Computed values

formula, case, theory, remark, result
adsorbate-free AlN(101̄0), "etch step Br2(g) → Br (on 1 Al and 1 N) + Br (on 1 Al) (Br2 breaking its Br-Br bond), cell area 0.93 nm²", r2SCAN+rVV10, not checked against measurements, adsorption energy E_ads before reaction (negative = exothermic) -1.59 eV; product energy relative to the separated reactants -2.74 eV
silicon (100) surface in the 2×1 reconstruction with one chlorine atom at each end of every dimer, "etch step (*O)(*Si)(*SiCl)SiCl + HCl(g) → (*O)(*SiCl)SiCl2 + *SiH (HCl breaking the Si-Si back bond; O inserted in one of its back bonds), cell area 1.18 nm²", HSE06-D3(BJ)//r2SCAN+rVV10, not checked against measurements, adsorption energy E_ads before reaction (negative = exothermic) -0.16 eV; product energy relative to the separated reactants -0.50 eV
clean Si(001)-2×1 having a lone carbon atom in the subsurface position just under the site, "reaction SiH3CH3(g) → SiH2CH3* + H* (dissociative adsorption) at the two atoms of one dimer (bare Si and bare Si), 2.36 nm² supercell", rev-vdW-DF2//r2SCAN+rVV10, not checked against measurements, E_ads before reaction (negative = bound) -0.56 eV; reaction energy from separated reactants to product -2.24 eV
α-AlF₃(011̄2) + 1 AlF₃, "ligand transfer F* + SiCl3(CH3) → Cl* + SiFCl2(CH3), which hands Cl to the added Al atom (originally bonded to 5 F), 1.92 nm² supercell", HSE06-D3(BJ)//r2SCAN+rVV10, not checked against measurements, "E_ads before reaction (negative = bound) -0.77 eV; net reaction energy including product desorption, relative to the separated reactants -0.19 eV; reaction energy to the adsorbed products, referenced to the separated reactants, excluding desorption -1.27 eV; desorption energy of the volatile product 1.08 eV"
"Ge(001)-(2×1):H surface, apart from the reacting sites", "reaction B(CH3)3(g) → B(CH3)2* + CH3* (dissociative adsorption) at the two atoms of one dimer (bare Ge and bare Ge), 2.56 nm² supercell", HSE06-D3(BJ)//r2SCAN+rVV10 with a ωB97M-V cluster correction, not checked against measurements, E_ads before reaction (negative = bound) -0.50 eV; reaction energy from separated reactants to product -1.47 eV
clean Si(001)-2×1 having a lone arsenic atom in the subsurface position just under the site, "reaction BH3(g) → BH2* + H* (dissociative adsorption) at the two atoms of one dimer (bare Si and bare Si), 2.36 nm² supercell", RPBE//r2SCAN+rVV10, not checked against measurements, E_ads before reaction (negative = bound) -1.46 eV; reaction energy from separated reactants to product -1.42 eV
OH-terminated amorphous Ta₂O₅ (4.7 OH/nm²), "reaction O-Hf(C5H5)(NMe2)2* + H2O → O-Hf(C5H5)(NMe2)(OH)* + HNMe2 (co-reactant's ligand exchange; following O-H* + HfCp(NMe2)3 → O-Hf(C5H5)(NMe2)2* + HNMe2; the grafted Hf is bonded to one O of the surface), 1.27 nm² supercell", RPBE//r2SCAN+rVV10, not checked against measurements; one patch of a glass that a learned potential made, "E_ads before reaction (negative = bound) -0.11 eV; reaction energy from separated reactants to separated products, best site found -0.86 eV"
bare Ru(0001), "reaction H2O → OH* + H* (dissociative adsorption), 1.01 nm² cell", RPBE//r2SCAN+rVV10, not checked against measurements, "E_ads before reaction (negative = bound) -0.15 eV; reaction energy from separated reactants to product -0.29 eV; product energy referenced to the separated reactants, at the energetically preferred site found -0.43 eV"
amorphous Si₃N₄ with 4.3 × 10¹⁴ F/cm² and 4.3 × 10¹⁴ NH/cm², "etch step (*N)2SiF2 + HCl(g) → (*N)SiClF2 + *NH (HCl breaking the Si-N back bond; once the site has reacted with 1 HF), site: Si, initial bonds: F 1.58 Å, F 1.58 Å, N 1.72 Å, N 1.74 Å, bond broken: 1.72 Å, cell area: 1.16 nm²", r2SCAN+rVV10, "not checked against measurements; one patch of a glass that a learned potential made; one site of one small amorphous model; the surface is metastable, as it has a lower form", adsorption energy E_ads before reaction (negative = exothermic) -0.33 eV; net energy change from non-interacting reactants to product at the preferred site among those tested -0.98 eV
Si(001)-(2×1):Cl, "reaction GeH4(g) + Cl* → GeH3* + HCl(g) (exchange with a surface group; the two bonds swap partners) at a surface Ge atom next to Ge, 2.36 nm² supercell", HSE06-D3(BJ)//r2SCAN+rVV10, not checked against measurements, "E_ads before reaction (negative = bound) -0.19 eV; overall reaction energy, from separated reactants to separated products -0.06 eV; reaction energy to the adsorbed product state, referenced to the separated reactants, before desorption 0.08 eV"
α-cristobalite SiO2(101) with 4.9 single silanols per nm², "reaction O-H* + TaCl5 → O-TaCl4* + HCl (first ligand exchange), 1.63 nm² cell", RPBE//r2SCAN+rVV10, not checked against measurements, "E_ads before reaction (negative = bound) 0.19 eV; overall reaction energy, from separated reactants to separated products 0.04 eV; reaction energy from separated reactants to separated products, best site found 0.38 eV; reaction energy to the adsorbed product state, referenced to the separated reactants, before desorption 0.30 eV; desorption energy of the gas-phase product -0.27 eV"
"hydroxylated α-Al2O3(0001), with 15.3 bridging OH per nm²", "reaction O-H* + AlH3(NEtMe2) → O-AlH2(NEtMe2)* + H2 (first ligand exchange), 1.37 nm² cell", r2SCAN+rVV10, not checked against measurements, "E_ads before reaction (negative = bound) -1.14 eV; overall reaction energy, from separated reactants to separated products -1.31 eV; reaction energy from separated reactants to separated products, best site found -1.85 eV; reaction energy to the adsorbed product state, referenced to the separated reactants, before desorption -1.41 eV; desorption energy of the gas-phase product 0.09 eV"